Calculated properties

PET-MAD predicts that the (111) facet of cubic Sc₂Pd (No. 227) has a non-dissociative CO adsorption energy for structures optimised and evaluated with a machine-learning interatomic potential of -3.31 eV.